DFT results

| crystal | space group | method | imaginary dielectric function ε2 (interband only) at 3 eV | imaginary dielectric function ε2 (interband only) at 5 eV |
|---|---|---|---|---|
| hexagonal LaPd3Ge2 | P63/mmc, hexagonal | r2SCAN meta-GGA | 9.9 | 6.9 |